First-principles data

r2SCAN+rVV10 run on Pd₂Al (001) surface [Pnma, No. 62], 3.9 Å slab finished: E_vac − E_F = 4.6 eV
HISS run on CaRh₃Sn₂ [P6mm, No. 183], neutral Sn on the Rh site, supercell size: 36 atoms finished: electronic density of states near the Fermi level (within about 0.4 eV) = 0.275 states/eV per atom
DFT (r2SCAN) run on BaPt₃As (100) surface [Cmcm, No. 63], 12.7 Å slab finished: specific surface energy = 0.9 J/m2
DFT (r2SCAN) run on Fe₃Ge [Pm3̄m, No. 221], Bi substituting for Fe, 4.17% Bi-doped finished: electronic density of states near the Fermi level (within about 0.4 eV) = 0.495 states/eV per atom, spin polarization around the Fermi energy = -25.82 %, net spin magnetic moment per cell = 61.49 μ_B, maximum site-projected spin moment = 2.862 μ_B
DFT-PBEsol run on BaSrZrTiO6 [F-43m] finished: relative permittivity ε_r (electronic contribution, averaged over directions) = 5.519, directionally averaged long-wavelength refractive index = 2.349, refractive index difference n_e − n_o = 0.000
hybrid DFT (HSE06) run on Sc₂Co₂Zn, (100) thin film, ~10 Å thick, indexed on the ordered crystal's axes, outermost Co replaced by Fe (remark: doubtful) finished: E_vac − E_F = 3.8 eV
r2SCAN+D3(BJ)+SOC run on TeSe2 [C2], sheet, 1 layer finished: hole effective mass (harmonic mean over directions) = 1.034 m_e
hybrid DFT (HSE06) run on Ru₂Ni₂Cu [P3̄m1, No. 164] finished: calculated electronic band gap = 0.0 eV
TM run on In5Ga2As7 [R3m] finished: calculated gap between the highest occupied and lowest unoccupied levels = 0.000 eV
CAM-B3LYP run on BaThP2O8 [C2/c], neutral O vacancy (site 3 of 4), 48-atom cell finished: calculated widest gap in the density of states around E_F = 8.461 eV, calculated gap between the highest occupied and lowest unoccupied levels = 8.461 eV
hybrid DFT (HSE06) run on Zr4RuAlC2 [P-6m2], (11-20) surface, 4.9 Å film finished: E_vac − E_F = 3.2 eV
DFT-PBEsol run on Ti4Al [Imma], (100) surface, 4.4 Å film finished: specific surface energy = 2.0 J/m2
hybrid DFT (HSE06) run on K₂Ag₂ZrTe₄ [C222, No. 21], La substituting for Zr, on 1 of 4 sublattice sites finished: calculated widest gap in the density of states around E_F = 1.957 eV, calculated gap between the highest occupied and lowest unoccupied levels = 0.000 eV
hybrid DFT (HSE06) run on LaCoZn [P6̄2m, No. 189] (remark: doubtful: it includes the strain energy of another functional's geometry) finished: ΔH_f = 0.1 eV/atom
PET-OMat-S (machine-learned potential) run on KLiO (001) surface [Cmce, No. 64], 6.4 Å slab finished: specific surface energy = 0.7 J/m2
rev-vdW-DF2 run on Hf₄Te₃SH₄Br₄ [R3m, No. 160] finished: mixing energy relative to HfSHBr and HfTeHBr in the R3m structure = 3.075 meV per atom
r2SCAN+D3(BJ) run on In4Se3S [R3m], neutral In-on-Se antisite (site 1 of 3), 32-atom cell, from the pure elements (remark: doubtful) finished: formation energy = 3.1 eV
DFT (r2SCAN) run on Co₃PtNi₂ (001) surface [I4₁/amd, No. 141], 10.5 Å slab finished: net magnetic moment μ = 1.3 μB per atom
BEEF-vdW run on MgPt₅Pd₂ (100) surface [I4/mmm, No. 139], 3.9 Å slab (remark: doubtful) finished: electronic density of states near the Fermi level (within about 0.2 eV) = 1.290 states/eV per atom
DFT (LDA) run on Sb₄AsTe₇ [P3̄m1, No. 164] finished: electronic density of states near the Fermi level (within about 0.4 eV) = 0.391 states/eV per atom
r2SCAN+SOC run on MgLa₂Ga₂ [P4/mbm, No. 127], Li substituting for Ga, on 1 of 12 sublattice sites finished: substitution energy E_sub = 1.3 eV
DFT (r2SCAN) run on CaMnFeSi₂ [I4̄m2, No. 119] finished: unit-cell edge length a = 3.867 Å, unit-cell parameter c = 10.57 Å
DFT (r2SCAN) run on GaAlSe3 [R3c], (11-20) surface, 9.7 Å film (remark: doubtful: the cells may differ in a second way, such as a distortion that only some of them made, so their differences needn't come from the stated change) finished: ionization energy = 6.0 eV
hybrid DFT (HSE06) run on LaPtBN (100) surface [P4/nmm, No. 129], 9.5 Å slab finished: calculated electronic band gap = 0.0 eV; vs lab value: bulk LaPtBN (P4/nmm): band gap = 0 eV (a metal, no gap)
MACE-MPA-0 (machine-learned potential) run on Ca₂Cu₂Sn [C2/c, No. 15] finished: bulk modulus B = 42 GPa
DFT (r2SCAN) run on CeRh₂Sn₂ (100) surface [P4/nmm, No. 129], 4.4 Å slab finished: electronic density of states near the Fermi level (within about 0.2 eV) = 0.791 states/eV per atom, spin polarization around the Fermi energy = 25.99 %, maximum site-projected spin moment = 0.577 μ_B
DFT (LDA) run on Mg₂Cd₄S₄TeSe [Cm, No. 8] (remark: doubtful: it includes the strain energy of another functional's geometry) finished: mixing energy relative to MgCd₂S₂Te and MgCd₂S₂Se in the Imm2 structure = 2.525 meV per atom
DFT (LDA) run on Ni2ZnAl2 [P4/mbm] finished: electronic density of states near the Fermi level (within about 0.4 eV) = 0.251 states/eV per atom
hybrid DFT (HSE06) run on MnRhTe [F4̄3m, No. 216] finished: calculated electronic band gap = 0.0 eV
DFT-PBEsol run on Fe₃Pd₁₃ [Amm2, No. 38] finished: electronic density of states near the Fermi level (within about 0.4 eV) = 0.977 states/eV per atom, spin polarization around the Fermi energy = -31.78 %, maximum site-projected spin moment = 3.314 μ_B
HSEsol run on MgCrO₃ (101̄1) surface [R3̄, No. 148], 8.2 Å slab finished: calculated electronic band gap = 1.1 eV
hybrid DFT (HSE06) run on Pb3SnSe4 [C2/m], (010) surface, 10.7 Å film finished: ionization energy = 4.5 eV